Calculated properties

We ran r2SCAN+U on CaMnP2O7 [P-1] and found that its ΔE_hull is 0.0 meV/atom and its crystallographic density D_x is 3.43 g cm⁻³.
We ran r2SCAN meta-GGA on Ni12Ga3As [P4/mmm] and found that its average atomic basin volume of nickel from Bader analysis is 10.9 Å^3, its average atomic basin volume of gallium from Bader analysis is 10.9 Å^3 and its average atomic basin volume of arsenic from Bader analysis is 13.8 Å^3.
We ran r2SCAN shifted to the HSE06 gap on Na4Sr3P4 [Immm] and found that its theoretical onset–gap separation (E_onset − E_gap) is 0.28 eV, its direct absorption onset at α = 10 μm⁻¹ is 2.82 eV, its α_direct at λ = 589 nm is 3.4 per μm and its theoretical maximum power conversion efficiency of a 0.5 μm thick solar cell from direct absorption is 17.7 %.
We ran r2SCAN meta-GGA on NbNiSn [F-43m] and found that its optical absorption per unit volume of a small spherical particle in water between 400 and 700 nm is 8.0 μm²/μm³ and its optical absorption per unit volume of a small spherical particle in water between 700 and 1350 nm is 3.0 μm²/μm³.
When ZrInGa2 [P4/mmm] is calculated with r2SCAN meta-GGA, the imaginary part of the interband dielectric function at 3 eV is 15 and the imaginary part of the interband dielectric function at 5 eV is 13.
When HfWO4 [Cmmm] is calculated with r2SCAN+U, the largest sphere-integrated spin magnetic moment is 0.95 μB.
We ran r2SCAN+U on MoP4O12 [P-1] and found that its G-modulus is 30.9 GPa, its elastic modulus (E) is 71.1 GPa, its lateral contraction ratio ν is 0.15, its crystallographic density D_x is 3.10 g cm⁻³, its bulk modulus under hydrostatic loading is 30.3 GPa and its elastic anisotropy (universal index) is 2.7. In experiments on MoP4O12 (phase not stated), the density is 3.28 g/cm³ (powder, 273 K).
We ran r2SCAN meta-GGA on CuCr4TiSe8 [F-43m] and found that its saturation magnetization is 0.52 T and its spin polarisation P(E_F) is 100 %.
We ran r2SCAN meta-GGA on TiCoCu [Cmcm] and found that its electric field gradient V_zz at Ti is 1.56 ×10²¹ V/m², its asymmetry parameter of the electric field gradient at Ti is 0.98, its absolute value of eQV_zz/h at the titanium nucleus is 9.32 MHz, its highest pure quadrupole resonance frequency of titanium is 1.79 MHz, its electric field gradient V_zz at Co is -3.88 ×10²¹ V/m² and its asymmetry parameter of the electric field gradient at Co is 0.85.
We ran r2SCAN meta-GGA on CaIr4Si3 [P4/mmm] and found that its number of 5d electrons per iridium atom in filled states is 8.2, its occupied Ir 5d band center relative to the Fermi level is -3.07 eV, its number of 3p electrons per silicon atom in filled states is 2.9 and its occupied Si 3p band center relative to the Fermi level is -4.38 eV.
We ran r2SCAN meta-GGA on Sc3MgPt4 [P4/mmm] and found that its ε_1 at 633 nm is -8.7 and its imaginary part of the dielectric constant at a wavelength of 633 nm is 5.7.
When Ca2Ru2Zn [Immm] is calculated with r2SCAN meta-GGA, the reflectance at 450 nm is 52 %, the reflectance at 550 nm is 51 %, the reflectance at 633 nm is 50 % and the reflectance at 650 nm is 50 %.
We ran r2SCAN+rVV10 on K3CeBi2Te6 [C2/m] and found that its magnetic moment on the cerium atom is 1.05 μB.
We ran r2SCAN meta-GGA on HfZr2FeRh2Al3 [Amm2] and found that its number of 4d electrons per rhodium atom in filled states is 8.3, its occupied Rh 4d band center relative to the Fermi level is -3.09 eV, its number of 3p electrons per aluminum atom in filled states is 2.3 and its occupied Al 3p band center relative to the Fermi level is -2.93 eV.
We ran r2SCAN meta-GGA on ordered Y3CTe1.5Se0.5 [C2/m] and found that its maximum ρλ over the transport axes is 58.7 ×10⁻¹⁶ Ω m².
We ran r2SCAN meta-GGA on Hf2MoRu5B2 [P4/mbm] and found that its formation energy is -0.62 eV/atom.
When Rb2HgTe2 [Ibam] is calculated with r2SCAN+rVV10, the electron effective mass m_e* along the b direction is 0.71 m0, the electron effective mass along [100] is 1.1 m0 and the conduction-band effective mass along c is 1.8 m0.
When UPuN2 [R-3m] is calculated with r2SCAN meta-GGA, the minimum U–N interatomic distance is 2.39 Å and the minimum Pu–N interatomic distance is 2.54 Å.
We ran r2SCAN meta-GGA on Ti6Fe5Cu [Immm] and found that its avg. Bader charge (Ti) is 1.22 e, its avg. Bader charge (Fe) is -1.24 e and its avg. Bader charge (Cu) is -1.14 e.
We ran r2SCAN meta-GGA on Mg3Pd4In2 [P-3m1] and found that its minimum Mg–Pd interatomic distance is 2.72 Å and its minimum Pd–In interatomic distance is 2.76 Å.
We ran r2SCAN meta-GGA on Pd5Au2 [C2/c] and found that its DOS(E_F) (with SOC) is 1.21 per eV per atom.
We ran r2SCAN meta-GGA on Ti6VRh5 [Cmmm] and found that its maximum ρλ over the transport axes is 18.5 ×10⁻¹⁶ Ω m².
We ran r2SCAN meta-GGA on RbYb(SO4)2 [P2/c] and found that its electron effective mass m_e* along the b direction is 48 m0.
We ran r2SCAN meta-GGA on Pt5GaSi [P4/mmm] and found that its ω_p is 4.39 eV, its √⟨v_F²⟩ is 4.99 ×10⁵ m/s, its product of resistivity and mean free path is 13.9 ×10⁻¹⁶ Ω m², its ħω_p,min is 4.26 eV, its plasma frequency along the direction where it is highest is 4.46 eV and its ρ_0λ along the best axis is 13.7 ×10⁻¹⁶ Ω m².